Calculated properties

- CuSnSbO₆ in P4₂nm, No. 102: DFT (r2SCAN) electron DOS effective mass 11 mₑ, CB effective density of states at 300 K 9.2e+20 per cm³, CB1–CB2 separation within the CBM spin channel 0.00 eV, effective mass of a hole (m*h) 1.7 mₑ, m*_DOS,h 1.6 mₑ, effective valence band density of states (300 K) 5e+19 per cm³
- Cs₂Li₃FeO₄ in Ibam, No. 72: r2SCAN+U electron effective mass 43.00 mₑ